Calculations on ZnO (wurtzite), In content 8.33% of cation sites, compensating cation vacancies 4.17% of cation sites (no applied stress, one SQS realization with cell contents Zn42In4O48) with HSE (remark: not checked against measurements) yield a piezoelectrically stiffened longitudinal sound velocity along the c axis of 5.71 km s⁻¹.